DFT results

Calculations on an F atom (bonded to C) of intact adsorbed CF2 on 0.25 ML O(hcp)/Ru(0001)-(2×2) (0.99 nm⁻² coverage) with r2SCAN+rVV10 (remark: at best metastable, as a reacted form is lower) yield a length of the F–C bond of 1.33 angstrom and a perpendicular height above the outermost heavy atom of the adsorbate-free substrate of 1.6 angstrom.

With transition-state theory on r2SCAN+rVV10, we obtain for one He atom in amorphous Ta3N5 (at one cell's bottleneck, in a ring of 4 Ta and 4 N atoms, centred 1.66 Å from the nearest atom of the undisturbed glass, closest contact He to N 1.94 Å) (remark: not checked against measurements; a learned potential made the glass; uncertain by an order of magnitude or more; a real film may be far more permeable) a log₁₀[P/(mol m⁻¹ s⁻¹ Pa⁻¹)] (that cell, dilute gas, 25 °C) of -47.4, a log₁₀[P/(mol m⁻¹ s⁻¹ Pa⁻¹)] (that cell, dilute gas, 200 °C) of -34.9 and a log₁₀[P/(mol m⁻¹ s⁻¹ Pa⁻¹)] (that cell, dilute gas, 400 °C) of -28.6.

With PBEsol, we obtain for (Mg, Ti)-codoped Al0.75Sc0.25N in the rocksalt structure (8.33% and 8.33% of cation sites, respectively) (0 GPa, Al28Sc12Ti4Mg4N48 quasirandom supercell, single configuration) (remark: the same calculation in r2SCAN+rVV10 missed its lab check) an energy above the wurtzite phase of -16.1 meV per formula unit.

With LDA on r2SCAN+rVV10 geometries, we obtain for an unsupported (210) nanosheet comprising 8 cationic layers of antipolar Pbca-HfO2 (top and bottom surfaces each with 3 H2O added per 73 Å², Miller indices of the 10.0 × 5.2 × 5.0 Å cell) (remark: not checked against measurements) an energy with respect to the bulk monoclinic (P21/c) phase and isolated H2O at 0 K of 161.4 meV per cation and a total energy of the corresponding bulk phase relative to the bulk m-phase (P21/c) of 28.9 meV per cation.

With r2SCAN+rVV10, we obtain for a Si atom (in Cl5Si2; bonded to 2 Cl and Si, and to O of the surface) of the adsorbed product of the step O-H* + Si2Cl6 → O-Si(SiCl3)Cl2* + HCl (SiCl3 = trichlorosilyl) on O-terminated TiN(111) (1 ML of O on the sites of the next N layer, with H on one third of the O atoms) (1.08 nm⁻² coverage) (remark: an idealized termination; the product may have lower forms) a length of the Si–Cl bond of 2.04 angstrom, a bond distance R(Si–Si) of 2.36 angstrom, a Si–O bond length to the surface of 1.64 angstrom and a perpendicular height above the outermost heavy atom of the adsorbate-free substrate of 1.8 angstrom.

With RPBE, we obtain for an individual gold atom adsorbed on the (111) surface of nickel under an equibiaxial compressive strain of 1.5% (remark: not checked against measurements) a lowest-barrier direction's hop activation energy of 0.069 eV.

Calculations on a 2-atom Re cluster on the bare TaC(100) surface (lowest-energy geometry found, no chemical reaction with the support) with PBEsol (remark: the same calculation in r2SCAN+rVV10 missed its lab check) yield an energy released per atom when isolated adatoms aggregate into the cluster (positive if exothermic) of 1.09 eV, a detachment energy of one atom to an isolated adatom of 2.19 eV, a formation energy per metal atom (reference: bulk metal) of 2.63 eV and a per-atom atomization energy of the supported cluster, to free atoms and the bare surface of 6.16 eV.

Calculations on Sn on Y's site in cubic Y2O3 (space group Ia-3) (charge -2, spin 1/2, on the Y site with 6 O at a mean 2.28 Å, about C3 symmetry, nucleus: O with 3 Y at 2.18 to 2.29 Å and 1 Sn at 2.39 Å, 2.39 Å from the atom with the most spin, mean of 3 alike) with r2SCAN on HSE06 geometries (remark: this charge is never the stable one) yield a ¹⁷O quadrupolar coupling constant CQ of -1.76 MHz and a spin density integrated over the atom's Voronoi cell of 0.031 electrons.

Calculations on an added argon atom in amorphous WN (mean of the model structures) with r2SCAN (remark: not checked against measurements; leaves out a cell with no converged saddle; a learned potential made the glass) yield a zero-point correction to the activation energy of permeation (from Ar gas) of 0.05 eV.

With B3LYP-D4/C-PCM, we obtain for HF-mediated Sc–N bond scission in the ScN model cluster Sc(OH)F(H2O)-NHSc(OH)2(H2O) in water (3 added explicit waters, c(etchant) = 1 mol/L, via initial addition of the new group to the metal) (remark: this method missed its lab check; the metal has fewer neighbors than in many solids, so may react far more easily than its film; the metal may hold too few waters; ωB97M-V's barriers on metals are below measured ones; forms with a further bridge, which can be much lower, were left out) a free energy difference at 25 °C between the two points that fix the ωB97M-V barrier (upper minus lower) of 46.0 kJ/mol.

Calculations on the band of the Si-N stretch of NH2 bonded to Si (2 modes per cell) at the reacting site after the step N-H* + HfCl4 → N-HfCl3* + HCl on β-Si3N4(10-10) with 4.5 NH2 and 4.5 NH per nm² (1.3 nm² cell) with rev-vdW-DF2 (remark: the product may have lower forms) yield a mean bond length ⟨r⟩ of the stretching bonds of 1.743 angstrom.

With rev-vdW-DF2, we obtain for the band of the antisymmetric N-C stretch of CH3 bonded to N (mixed with the rock of CH3 bonded to N; the lower in wavenumber of 2 such; one mode per cell) at the reacting site before the step NMe2* + H* → HNMe2 (earlier: HNMe2 dissociates at a bond to H) on bare Rh(111) (1.0 nm² cell) (remark: such values missed their lab check in r2SCAN+rVV10) a harmonic normal-mode frequency of 990 cm^-1.

With rev-vdW-DF2//r2SCAN+rVV10, we obtain for the ligand transfer F* + BCl3 → Cl* + BFCl2, which hands Cl to a top Ga atom (originally bonded to 5 F; already with 2 Cl in place of as many F) on GaF3(01-12) at its fivefold site (lateral cell area of 2.01 nm²) (remark: r2SCAN+rVV10 missed its lab check on barriers; a higher saddle may lie on the way; other bonds change too; the saddle covers only a later part of the step) a transition-state energy vs. reactants at infinite separation of 0.74 eV.

With ωB97M-V//ωB97X-D3(BJ), we obtain for the protonolysis reaction WH2Cl3(g) + H2(g) → WH3Cl2(g) + HCl(g) (remark: this method missed its lab check on activation energies; a structure keeps a stray imaginary mode; strong spin-orbit coupling is left out) a Δ‡H at 298 K (doublet PES, referenced to separated reactants) of 95.3 kJ/mol.

With r2SCAN ΔSCF on r2SCAN+rVV10 geometries, we obtain for an F atom (bonded to Cl, and to Ti of the surface; one of 2 alike) of intact adsorbed ClF3 on bare anatase TiO2(101) (coverage 0.86 per nm²) (remark: not checked against measurements; at best metastable, as a reacted form is lower; less sure, as electrons probably drifted into a level that the hole pulls down) a gas-phase-referenced F 1s CLS (ClF3, F bonded to Cl, F–Cl 1.71 Å) of -1.83 eV and a final-state (screening) part of the F 1s shift (relative to F bonded to Cl in gaseous ClF3, F-Cl 1.71 Å) of -2.25 eV.

Calculations on the Y_Hf defect in ordered Hf0.5Zr0.5O2 (space group Pc) (polar orthorhombic phase, Hf and Zr in alternate (001) planes, charge +1, spin 1, about C1 symmetry, nucleus: O with 2 Zr at 2.11 to 2.16 Å, 1 O at 2.29 Å and 1 Y at 2.35 Å, 4.38 Å from the atom with the most spin) with r2SCAN on HSE06 geometries (remark: a lower, rearranged state exists; the defect's images may have set the spin's place; in a test radical the isotropic part was over 25% off the all-electron value) yield an isotropic part of the ¹⁷O hyperfine tensor of -38.5 MHz and a uniaxial hyperfine constant b of the oxygen-17 nucleus (A∥ = a + 2b) of -38.5 MHz.

Calculations on an O atom (bonded to 2 In and 2 Zn; to 2 In and 1 Zn without the defect; 3.02 Å from the defect) at interstitial H (charge -1; as a hydroxyl; nearest metals Zn at 2.5 Å, Zn at 2.5 Å, In at 2.7 Å, Ga at 2.7 Å and Zn at 3.2 Å) in amorphous multicomponent oxide with In, Ga and Zn cations in a mole ratio of 2:1:3 with LAK on r2SCAN geometries (remark: such values missed their lab check; a learned potential made the glass; it may ionize in a larger cell; metals trap two of the electrons, and in HSE06 such forms are almost never as stable as charge +1) yield a ¹⁷O NMR quadrupolar coupling parameter C_Q of 2.80 MHz.

Calculations on Al(CH3CH(CH2)CH3)I2 adsorbed on Al/Cu-terminated θ-CuAl2(101) with optB88-vdW//rev-vdW-DF2 (remark: the same calculation in rev-vdW-DF2 missed its lab check on binding energies; some starts fell apart, so it may be short-lived) yield a G_ads (harmonic), 10 Pa, 200 °C of -0.58 eV, a G_ads (harmonic), 10 Pa, 300 °C of -0.30 eV and a G_ads (harmonic), 10 Pa, 400 °C of -0.02 eV.

Calculations on S_C–N_i in 4H-SiC (space group P63mc) (C_h site, net magnetic moment 1 μB at q = 0 and 0 μB at q = -1, not the lowest-energy form but a metastable one at q = 0) with r2SCAN (remark: one charge is never the lowest (negative U); such barriers missed their lab check, and real ones can be far lower) yield a Marcus barrier for electron capture in charge state 0 of 0.37 eV and a Marcus-theory energy barrier to hole capture, initial charge -1 of 0.21 eV.

Calculations on Pca2₁ HfO2 with Sc on 12.5% and W on 6.25% of the cation sites (stress-free, one SQS (Hf26Sc4W2O64), homogeneous switching, polar layers become spacers and spacers become polar) with PBEsol (remark: the same calculation in r2SCAN+rVV10 missed its lab check; another path to the same state is lower; real films switch at far lower fields) yield an Ec (intrinsic, max. path slope, forward) of 11.2 MV/cm and a backward-switching intrinsic Ec, from the steepest gradient of the energy–polarization path of 15.6 MV/cm.

Calculations on an O atom (bonded to 2 Ga and 1 Zn; 2.57 Å from the defect) at an O vacancy holding one H (charge +1; as H on metal; the missing O was bonded to 1 Ga and 3 Zn; nearest metals Zn at 1.9 Å, Zn at 1.9 Å, Ga at 2.0 Å, Zn at 2.4 Å and Zn at 3.7 Å) in amorphous Ga-Zn oxide (Ga:Zn = 1:1) with LAK on r2SCAN geometries (remark: such values missed their lab check; a learned potential made the glass) yield a ¹⁷O NMR quadrupolar coupling parameter C_Q of 4.56 MHz.

Calculations on an O atom (neighbours Ga at 1.88 Å (which has 5 O), Ga at 1.88 Å (5 O), Ga at 1.97 Å (5 O)) in indium gallium oxide (amorphous, 1 In per 5 Ga) (non-defective cell, melt-quench realization 4, spectrum broadened by 1 eV, photon energies calibrated using the experimental ZnO peak) with LAK with a full core hole on r2SCAN geometries (remark: not checked against measurements; a learned potential made the glass) yield an O K-edge XAS peak cross-section (1st of 2 peaks) of 1.34 Mb and an oxygen K-edge photoabsorption cross section at peak 2 of 2 of 0.81 Mb.

With r2SCAN, we obtain for a Zn atom (bonded to 4 O; 3.09 Å from the defect) at interstitial H (charge -1; as H on metal; nearest metals Zn at 1.6 Å, Zn at 1.7 Å, Zn at 3.1 Å, Zn at 3.5 Å and Ga at 3.5 Å) in amorphous Ga-Zn oxide (Ga:Zn = 1:5) (remark: such values missed their lab check; a learned potential made the glass; usually not the lowest form at this charge; includes a lasting rearrangement of the glass) a ⁶⁷Zn quadrupole coupling C_Q (eQV_zz/h) of -16.9 MHz and a quadrupolar asymmetry parameter ηQ of 0.83.

With HSE06, we obtain for the Ag_Mg defect in ordered Mg0.25Zn0.75Se (space group P-43m) (chemically ordered alloy) (remark: less sure for a partly filled d or f shell; the host's gap may be too narrow) a (+/0) charge transition level above the VBM of 0.20 eV, a (+/0) charge transition level below the CBM of 2.44 eV, a (0/-) charge transition level above the VBM of 0.61 eV and a (0/-) charge transition level below the CBM of 2.03 eV.